DFT results

GaYBAs3 [C2221] by HSE06 → maximum zone-centre vibrational frequency of the computational cell 572.6 1/cm